formula  case  theory  remark  offset of the highest occupied level from that of the polar Pca2_1 film, aligned at the anions [eV]  conduction band minimum relative to that of the polar Pca21 film (aligned at the anions) [eV]
antipolar orthorhombic (Pbca) HfO2 with Ba on 3.12% of the cation sites and compensating vacancies on 1.56% of the O sites  clamped to the polar phase's (001) plane at -3% biaxial strain, in its own lowest orientation, one quasi-random Hf31BaO63 cell  HSE06 on r2SCAN+rVV10 geometries  not checked against measurements  -0.25  -0.13
HfO2:Sr (Pca2₁, 3.12% cation-site substitution, 1.56% of O sites vacant for charge balance)  clamped to the polar phase's (001) plane at 0% biaxial strain, in its own lowest orientation, one quasi-random Hf31SrO63 cell  HSE06 on r2SCAN+rVV10 geometries  not checked against measurements  0.00  0.00
vacancy-compensated Sc-doped Hf0.5Zr0.5O2 (monoclinic, P21/c) with 6.25% Sc on cation sites and 1.56% vacancies on O sites  clamped to the polar phase's (111) plane at -2% biaxial strain, in its own lowest orientation, one quasi-random Hf15Zr15Sc2O63 cell  HSE06 on r2SCAN+rVV10 geometries  not checked against measurements; the monoclinic phase is strongly distorted  -0.06  0.29
monoclinic (P21/c) HfO2 with Si on 6.25% of the cation sites  clamped to the polar phase's (111) plane at -1% biaxial strain, in its own lowest orientation, one quasi-random Hf30Si2O64 cell  HSE06 on r2SCAN+rVV10 geometries  not checked against measurements; the monoclinic phase is strongly distorted  -0.10  0.02
orthorhombic antipolar ZrO2 (space group No. 61, Pbca) containing germanium on 6.25% of its cation sites  clamped to the polar phase's (001) plane at +2% biaxial strain, in its own lowest orientation, one quasi-random Zr30Ge2O64 cell  HSE06 on r2SCAN+rVV10 geometries  not checked against measurements  0.19  -0.57
non-polar orthorhombic (Pbcn) HfO2 with Mg on 3.12% of the cation sites and compensating vacancies on 1.56% of the O sites  clamped to the polar phase's (111) plane at +3% biaxial strain, in its own lowest orientation, one quasi-random Hf31MgO63 cell  HSE06 on r2SCAN+rVV10 geometries  not checked against measurements  -0.23  0.02
tetragonal (P42/nmc) Hf0.5Zr0.5O2 with Gd on 6.25% of the cation sites and compensating vacancies on 1.56% of the O sites  clamped to the polar phase's (111) plane at +1% biaxial strain, in its own lowest orientation, one quasi-random Hf15Zr15Gd2O63 cell  HSE06 on r2SCAN+rVV10 geometries  not checked against measurements; the tetragonal cell is distorted, and is tetragonal only on average; 4f levels left out  0.00  0.81
antipolar orthorhombic (Pbca) Hf0.5Zr0.5O2 with Ti on 6.25% of the cation sites  clamped to the polar phase's (111) plane at +3% biaxial strain, in its own lowest orientation, one quasi-random Hf15Zr15Ti2O64 cell  HSE06 on r2SCAN+rVV10 geometries  not checked against measurements  0.03  -0.22
tetragonal polymorph of HfO2 (P42/nmc)  clamped to the polar phase's (011) plane at 0% biaxial strain, in its own lowest orientation  HSE06 on r2SCAN+rVV10 geometries  not checked against measurements  -0.14  0.07
vacancy-compensated Mg-doped Hf0.5Zr0.5O2 (monoclinic, P21/c) with 3.12% Mg on cation sites and 1.56% vacancies on O sites  clamped to the polar phase's (001) plane at 0% biaxial strain, in its own lowest orientation, one quasi-random Zr16Hf15MgO63 cell  HSE06 on r2SCAN+rVV10 geometries  not checked against measurements  -0.06  0.13
monoclinic (P21/c) ZrO2 with Sr on 3.12% of the cation sites and compensating vacancies on 1.56% of the O sites  clamped to the polar phase's (001) plane at +2% biaxial strain, in its own lowest orientation, one quasi-random Zr31SrO63 cell  HSE06 on r2SCAN+rVV10 geometries  not checked against measurements  0.04  0.27
antipolar orthorhombic (Pbca) ZrO2 doped with 3.12 cat.% Ca, charge-compensated by oxygen vacancies on 1.56% of the O sites  clamped to the polar phase's (111) plane at -2% biaxial strain, in its own lowest orientation, one quasi-random Zr31CaO63 cell  HSE06 on r2SCAN+rVV10 geometries  not checked against measurements  -0.13  0.04
ZrO2:Y (Pca2₁, 6.25% cation-site substitution, 1.56% of O sites vacant for charge balance)  clamped to the polar phase's (111) plane at +1% biaxial strain, in its own lowest orientation, one quasi-random Zr30Y2O63 cell  HSE06 on r2SCAN+rVV10 geometries  not checked against measurements  0.00  0.00
ZrO2:Mg (Pca2₁, 3.12% cation-site substitution, 1.56% of O sites vacant for charge balance)  clamped to the polar phase's (001) plane at -3% biaxial strain, in its own lowest orientation, one quasi-random Zr31MgO63 cell  HSE06 on r2SCAN+rVV10 geometries  not checked against measurements  -0.10  -0.09
Ti-doped t-ZrO2 (P42/nmc, 6.25% Ti on cation sites)  clamped to the polar phase's (001) plane at -1% biaxial strain, in its own lowest orientation, one quasi-random Zr30Ti2O64 cell  HSE06 on r2SCAN+rVV10 geometries  not checked against measurements  -0.15  0.29
Hf0.5Zr0.5O2:Y (Pca2₁, 6.25% cation-site substitution, 1.56% of O sites vacant for charge balance)  clamped to the polar phase's (111) plane at -3% biaxial strain, in its own lowest orientation, one quasi-random Hf15Zr15Y2O63 cell  HSE06 on r2SCAN+rVV10 geometries  not checked against measurements  -0.01  0.00